Simulation summary

monoclinic HfO₂, F-H pair (F(O)–Hᵢ), charge +1, spin 1/2, on the O site with 3 Hf at a mean 2.08 Å, about C1 symmetry, nucleus: F with 3 Hf at 2.15 to 2.26 Å and 1 O at 2.47 Å, part of the defect, 3.9 Å from the atom with the most spin; HSE (remark: this charge is never the stable one; in a test radical the isotropic part was over 25% off the all-electron value); isotropic ¹⁹F hyperfine coupling constant: -0.34 MHz; ¹⁹F dipolar hyperfine coupling T (A∥ = A_iso + 2T): 0.69 MHz
alpha-quartz SiO2 (space group P3221), P on Si's site next to interstitial F, charge +1, spin 1/2, about C1 symmetry, nucleus: F with 1 Si at 1.64 Å, part of the defect, 3.49 Å from the atom with the most spin; r2SCAN on HSE06 geometries (remark: HSE06, which gave the structure, may spread the hole too far; in a test radical the isotropic part was over 25% off the all-electron value); isotropic ¹⁹F hyperfine coupling constant: 3.28 MHz; ¹⁹F dipolar hyperfine coupling T (A∥ = A_iso + 2T): 26.0 MHz